We ran transition-state theory on HSE06-D3(BJ)//r²SCAN+rVV10 on the reaction O-La(iPrCp)2* + H2O + H2O → O-La(iPrCp)(OH)* + iPrCpH + H2O (co-reactant's ligand exchange; following O-H* + La(iPrCp)3 → O-La(iPrCp)2* + iPrCpH; the grafted La is bonded to two O and two OH of the surface) on (101) face of α-cristobalite (SiO2) bearing 4.9 single silanols (≡Si–OH) per square nanometre (1.63 nm² supercell) (remark: r2SCAN+rVV10 missed its lab check on barriers; a higher saddle may lie on the way; the products lie above the transition state) and found that its base-10 logarithm of the forward reaction rate constant (s⁻¹) from the adsorbed complex at 100 °C is -5.5, its base-10 logarithm of the forward reaction rate constant (s⁻¹) from the adsorbed complex at 200 °C is -1.6, its base-10 logarithm of the forward reaction rate constant (s⁻¹) from the adsorbed complex at 300 °C is 1.0 and its base-10 logarithm of the forward reaction rate constant (s⁻¹) from the adsorbed complex at 400 °C is 2.8. We ran transition-state theory on r²SCAN+rVV10 on the reaction N-H* + TiCp(NMe2)3 → N-Ti(C5H5)(NMe2)2* + HNMe2 (first ligand exchange) on β-Si3N4(0001) with 6.0 NH2 and 6.0 NH per nm² (1.50 nm² cell) (remark: this method missed its lab check on barriers) and found that its base-10 logarithm of the forward reaction rate constant (s⁻¹) from the adsorbed complex at 100 °C is -7.7, its base-10 logarithm of the forward reaction rate constant (s⁻¹) from the adsorbed complex at 200 °C is -3.6, its base-10 logarithm of the forward reaction rate constant (s⁻¹) from the adsorbed complex at 300 °C is -0.9 and its base-10 logarithm of the forward reaction rate constant (s⁻¹) from the adsorbed complex at 400 °C is 1.0. We ran transition-state theory on r²SCAN+rVV10 on the etch step (*Ge)GeHCl2 + HF(g) + H2O(g) → *GeH + GeHCl2F(g) + H2O(g) (HF breaking the last Ge-Ge back bond, with H2O as the proton's relay) on H/Ge(111) at a coverage of one H on every top-layer Ge atom (1.25 nm² surface cell) (remark: this method missed its lab check on barriers; a lower path may exist) and found that its log10 k (k in s⁻¹, reaction from the adsorbed state, 25 °C) is -23.1, its log10 k (k in s⁻¹, reaction from the adsorbed state, 250 °C) is -8.4 and its log10 k (k in s⁻¹, reaction from the adsorbed state, 600 °C) is -0.6.